First-principles data

| crystal | symmetry | system | method | remark | result |
|---|---|---|---|---|---|
| Ba2AlRuO6 | Fm-3m | - | DFT-r2SCAN | - | 5p-projected electron count per Ba site in the occupied bands 5.9; occupied Ba 5p band center relative to the valence band maximum -10.46 eV; 3p-projected electron count per Al site in the occupied bands 0.7; occupied Al 3p band center relative to the valence band maximum -4.87 eV; 4d-projected electron count per Ru site in the occupied bands 5.7; occupied Ru 4d band center relative to the valence band maximum -4.21 eV |
| K$_{2}$ZrH$_{6}$ | Ama2, #40 | - | DFT-r2SCAN | - | ΔE$_{f}$ -0.42 eV per atom |
| AgNiPdO$_{4}$ | Imma, #74 | - | DFT-r2SCAN | - | T$_{C}$ 81 K; magnetic transition temperature (MFA) 99 K; paramagnetic Curie–Weiss temperature 99 K; magnon bandwidth 81 meV |
| Hf$_{2}$FeGa | P4/mmm, #123 | - | DFT-r2SCAN | - | Fermi-level density of states 0.43 per eV per atom |
| HfNbIr$_{6}$ | P4/mmm, #123 | - | DFT-r2SCAN | metallic, and in good metals electrons carry most of the heat | B/G ratio 1.61; P-wave velocity V$_{P}$ 5.46 km/s; speed of sound (transverse waves) 3.18 km/s; average acoustic velocity 3.53 km/s; T$_{Debye}$ 426 K; lower limit of lattice thermal conductivity 1.1 W m-1 K-1 |
| CaTa4Se8 | R-3m | - | DFT-r2SCAN | - | bulk modulus 44 GPa |
| CaRh2IrGa4 | R-3m | 193Ir Mössbauer spectrum | DFT-r2SCAN | - | iridium isomer shift referenced to metallic iridium -1.11 mm/s |
| LiHC$_{2}$O$_{2}$ | P$\bar{1}$, #2 | - | DFT-r2SCAN | - | abs(C$_{Q}$) for H 0.196 MHz; highest nuclear quadrupole resonance frequency of hydrogen 0.149 MHz |
| Ca$_{2}$Pd$_{2}$Ga | C2/c, #15 | - | DFT-r2SCAN | - | abs(C$_{Q}$) for Ga 16.9 MHz; highest nuclear quadrupole resonance frequency of gallium 8.56 MHz |
| Nd$_{2}$Cu$_{2}$Cd | P4/mbm, #127 | - | DFT-r2SCAN | - | CIE L* 76; CIELAB red-green coordinate a* -2; CIELAB b* 9; colour coordinate C* (CIELAB) 9 |
| Li$_{2}$PaPuSe$_{4}$ | P2/m, #10 | - | DFT-HSE06 | - | calculated band-gap energy 0.00 eV |
| Ti2TcGa | P4/mmm | - | DFT-r2SCAN | - | 4p-projected electron count per Ga site in the occupied bands 2.6; Ga 4p-band center vs. E$_{F}$ (occupied states) -3.04 eV |
| Li$_{2}$CdCrCl$_{6}$ | P1, #1 | - | r²SCAN+U shifted to the HSE06 gap | - | index of refraction at 589 nm approximately perpendicular to the bc-plane 1.78; refractive index (589 nm, 10° from c) 1.80; n (λ = 589 nm, E at 36° to b) 1.82 |
| Ba$_{2}$PdZn$_{3}$Ge$_{4}$ | P$\bar{4}$m2, #115 | - | DFT-r2SCAN | - | CIE L* 75; CIELAB red-green coordinate a* -1; CIELAB b* -4; colour coordinate C* (CIELAB) 4 |
| Pd$_{4}$Au$_{4}$Sn | I4/mmm, #139 | - | DFT-r2SCAN | - | V/N 16.7 Å^3/atom |
| PbFeIn$_{2}$O$_{6}$ | R3, #146 | - | r²SCAN+U | - | Pb-site V$_{zz}$ 19.8 ×10²¹ V/m²; lead electric field gradient (EFG) asymmetry parameter 0.00; Fe-site V$_{zz}$ 2.04 ×10²¹ V/m²; iron electric field gradient (EFG) asymmetry parameter 0.00 |
| Y$_{6}$SnSb$_{2}$ | P$\bar{6}$2m, #189 | - | r²SCAN+rVV10 | - | 4d-projected electron count per Y site in the occupied bands 2.1; Y 4d-band center vs. E$_{F}$ (occupied states) -1.71 eV; 5s-projected electron count per Sn site in the occupied bands 1.3; Sn 5s-band center vs. E$_{F}$ (occupied states) -7.78 eV; 5p-projected electron count per Sn site in the occupied bands 3.1; Sn 5p-band center vs. E$_{F}$ (occupied states) -2.35 eV |
| MnGaB | Cmmm | - | DFT-r2SCAN | - | elastic constant C$_{44}$ 79.4 GPa; elastic constant C$_{55}$ 139 GPa; elastic constant C$_{66}$ 78.9 GPa |
| Ba$_{3}$Al$_{3}$N$_{5}$ | P$\bar{1}$, #2 | - | DFT-r2SCAN | - | elastic constant C$_{24}$ 1.9 GPa; elastic constant C$_{25}$ 4.4 GPa; elastic constant C$_{26}$ 10.2 GPa; elastic constant C$_{34}$ 6.1 GPa; elastic constant C$_{35}$ -14.7 GPa; elastic constant C$_{36}$ -2.8 GPa |
| BaGa$_{2}$Sn | Pnma, #62 | - | DFT-r2SCAN | - | average partial charge on barium by Bader partitioning 1.22 e; average partial charge on gallium by Bader partitioning -0.43 e; average partial charge on tin by Bader partitioning -0.35 e |
| MgIn | Pmma, #51 | - | DFT-r2SCAN | - | unscreened free-electron (Drude) plasma energy 8.82 eV; minimum principal-axis bare plasma energy ħω_p,min 8.32 eV; lowest plasmon energy 11.55 eV; LSPR quality factor −ε′/ε″ (λ = 633 nm) 0.98; absorptance averaged over the solar spectrum in the opaque limit 14 %; luminous transmittance T$_{lum}$ for a 10 nm thin film 14 % |
| In$_{9}$GaBi$_{2}$ | P4/mmm, #123 | - | DFT-r2SCAN | - | Im ε$_{inter}$ at ħω = 0.5 eV 208; Im ε$_{inter}$ at ħω = 0.75 eV 121; Im ε$_{inter}$ at ħω = 1 eV 71; Im ε$_{inter}$ at ħω = 1.25 eV 47; Im ε$_{inter}$ at ħω = 1.5 eV 32; Im ε$_{inter}$ at ħω = 2 eV 20 |
| NbRu3Si2 | P4/mmm | - | DFT-r2SCAN | - | V/N 13.4 Å^3/atom |
| KNpS$_{3}$ | Pm$\bar{3}$m, #221 | - | r²SCAN+rVV10 | - | Drude plasma energy ħΩ_p 2.00 eV; rms band velocity at the Fermi level 3.27 ×10⁵ m/s; ρ$_{0}$ × λ 45.9 ×10⁻¹⁶ Ω m²; degree of spin polarization of the current 100 % |
| CsCuNiCl$_{6}$ | C2, #5 | - | r²SCAN+U+rVV10 | - | electron mass parallel to the b-axis 1.0 m_0; conduction-band effective mass at 2° from [101] 10 m_0; conduction-band effective mass at 13° from [10$\bar{1}$] 25 m_0 |
| KAc2RuO5 | P4/mbm | - | DFT-r2SCAN | - | shortest Ru–O bond length 1.94 Å; shortest Ac–O bond length 2.48 Å; shortest K–O bond length 2.95 Å |
| In$_{2}$VCl$_{2}$F$_{2}$ | C2/m, #12 | - | r²SCAN+U+rVV10 | - | valence-band hole effective mass at an angle of 10° to the reciprocal axis a* 3.0 m_0; effective hole mass parallel to b 5.4 m_0; m$_{h}$ at 10° to [001] 17 m_0 |
| Zr$_{6}$MoTe$_{2}$ | P$\bar{6}$2m, #189 | - | DFT-r2SCAN | - | width of the energy range where the principal components of Re ε differ in sign 0.00 eV; mean imaginary part of the interband dielectric function from 800 to 2500 nm 44 |
| La$_{4}$CoZn$_{3}$ | P4/mmm, #123 | - | DFT-r2SCAN | - | width of the energy range where the principal components of Re ε differ in sign 0.00 eV; mean imaginary part of the interband dielectric function from 800 to 2500 nm 36 |
| Y$_{2}$Sc$_{3}$ | R$\bar{3}$m, #166 | - | DFT-r2SCAN | - | Im ε$_{inter}$ at ħω = 3 eV 10; Im ε$_{inter}$ at ħω = 5 eV 2.8 |
| KNaNdTaO$_{5}$ | P4/nmm, #129 | - | DFT-HSE06 | 4f levels left out | calculated minimum direct band gap 4.97 eV; calculated band gap with SOC 4.97 eV; calculated SOC-corrected minimum direct gap 4.97 eV |
| CsKU$_{2}$O$_{7}$ | P4/mmm, #123 | - | DFT-r2SCAN | - | electron effective mass in the ab plane 31 m_0 |